With DFT-PBEsol, we obtain for TiNb2SiC4 (P3m1, #156) (+3% shear strain between [1-100] and [0001]) a density of states N(E) averaged over approximately EF ± 0.2 eV of 0.408 states/eV per atom, a ΔE vs. the undeformed cell of 2.091 meV/atom and a shearing stress (τ) of 1.886 GPa. With DFT-PBEsol, we obtain for Al4RuTi (Cmmm, #65) a density of states N(E) averaged over approximately EF ± 0.2 eV of 0.422 states/eV per atom, a Voigt–Reuss–Hill shear modulus of 59.54 GPa, a Hill-averaged Young's modulus of 151.0 GPa, a Hill-averaged Poisson ratio of 0.268, an isotropic aggregate VP of 6.910 km s⁻¹ and a transverse wave speed cT in a polycrystalline solid of 3.889 km s⁻¹. With DFT (LDA), we obtain for LaO (I-43m, #217) a density of states N(E) averaged over approximately EF ± 0.2 eV of 0.668 states/eV per atom. With r2SCAN+SOC, we obtain for Ge4C (R3m) a density of states N(E) averaged over approximately EF ± 0.2 eV of 0.092 states/eV per atom. With MS-B86bl, we obtain for HfPd (P4/nmm) a density of states N(E) averaged over approximately EF ± 0.2 eV of 0.863 states/eV per atom. With optB86b-vdW, we obtain for PtGe2 (Pnnm, #58) a density of states N(E) averaged over approximately EF ± 0.2 eV of 0.381 states/eV per atom. Calculations on Au2SbCuIn2 (P-4m2, #115) with DFT-HSE06 yield a density of states N(E) averaged over approximately EF ± 0.2 eV of 0.265 states/eV per atom. With OFR2, we obtain for TaPd2In (P4/mmm) a density of states N(E) averaged over approximately EF ± 0.2 eV of 0.651 states/eV per atom and an average Fermi velocity of 4.929 10⁵ m/s.